First-principles data

β-Si<sub>3</sub>N<sub>4</sub>(10-10) slab, initially clean, following replacement of nitrogen by chlorine (2.3 N nm⁻², 3 Cl for each), removal of one surface atom as SiCl4(g), cell area 1.32 nm² / HSE06//r2SCAN+rVV10 (remark: not checked against measurements; a rebuilt layer, which a real surface needn't reach; an upper bound) / energy required for removal at the least strongly held site found, any ligands being taken from the surface: 7.11 eV
the reaction SiH3I* → SiH2I* + H* on Cu(111) / rev-vdW-DF2 (remark: this method missed its lab check) / activation barrier relative to the adsorbed reactant: 0.02 eV / transition-state energy referenced to the vapour-phase reactant: -0.63 eV
a 3-atom Ag cluster on hydroxylated α-Al2O3(0001), with 15.3 bridging OH per nm², lowest form found, unreacted with the surface / rev-vdW-DF2 (remark: the same calculation in r2SCAN+rVV10 missed its lab check) / energy gain per atom on clustering of isolated adatoms (positive if clustering is favorable): 0.81 eV / energy cost of splitting off one atom as an isolated adatom: 0.73 eV / formation energy per atom relative to the bulk metal: 1.48 eV / average energy per atom needed to remove all atoms of the cluster from the surface to vacuum as free atoms: 1.29 eV
dissociation of adsorbed Ti(CH<sub>2</sub>)Cl<sub>3</sub> into adsorbed TiCl<sub>3</sub> and CH<sub>2</sub> on Si-terminated C49 TiSi<sub>2</sub>(021) (lattice parameters a < c < b) / harmonic transition-state theory on rev-vdW-DF2 (remark: this method missed its lab check on barriers; the surface itself rearranges) / log₁₀(k_−1/s⁻¹), reverse step, per site with θ = 1 for each reacting adsorbate, T = 300 °C: 6.4
CH3NH2 adsorbed on Ni-terminated δ-Ni2Si(100) (axes b < a < c) / rev-vdW-DF2 (remark: this method missed its lab check) / adsorption energy E<sub>ads</sub> (negative = bound): -1.43 eV / formation energy E<sub>f</sub> with respect to gaseous CH<sub>4</sub>, NH<sub>3</sub> and H<sub>2</sub>: -0.40 eV
reorganized amorphous SiO<sub>2</sub> surface with fluorine after HF adsorption to a coverage of 5.5 nm⁻², removal of one surface atom as SiF4(g), cell area 1.45 nm² / r2SCAN+rVV10 (remark: not checked against measurements; a rebuilt layer, which a real surface needn't reach; an upper bound; one patch of a glass that a learned potential made) / energy required for removal at the least strongly held site found, any ligands being taken from the surface: 0.90 eV
a-InGaZnO<sub>4</sub> (cooling rate 270 K/ps), O atom (neighbours Ga at 1.85 Å (which has 4 O), Ga at 1.95 Å (5 O), Zn at 2.10 Å (4 O), In at 2.24 Å (5 O); 2.92 Å from the defect) at an O vacancy (charge +2; the missing O was bonded to 2 In and 1 Ga; nearest metals In at 2.6 Å, In at 2.6 Å, Zn at 2.8 Å, In at 2.9 Å and Ga at 3.1 Å) / DFT-r2SCAN (remark: such values missed their lab check; a learned potential made the glass) / ¹⁷O quadrupole coupling C_Q (eQV_zz/h): 2.90 MHz / quadrupole asymmetry parameter η: 0.31
non-crystalline In–Ga–Zn oxide with [In]:[Ga]:[Zn] = 3:1:1, O atom (of a hydroxyl; neighbours In at 2.28 Å (which has 6 O), In at 2.30 Å (6 O), In at 2.31 Å (6 O); H at 0.977 Å; 0.98 Å from the defect) at interstitial H (charge +1; as a hydroxyl; nearest metals In at 2.6 Å, Zn at 2.7 Å, In at 2.7 Å, Ga at 2.7 Å and In at 2.8 Å), broadening = 1 eV, energy calibrated to expt. ZnO peak / r2SCAN with a full core hole (remark: such values missed their lab check; a learned potential made the glass) / X-ray absorption onset E<sub>onset</sub> at the O K edge (0.25 Mb criterion): 533.44 eV / O K-edge XAS centroid (528–548 eV): 539.07 eV / O K-edge NEXAFS peak position (1st of 2): 535.3 eV / E<sub>peak</sub> (O K-edge XAS, 2nd of 2 peaks): 538.8 eV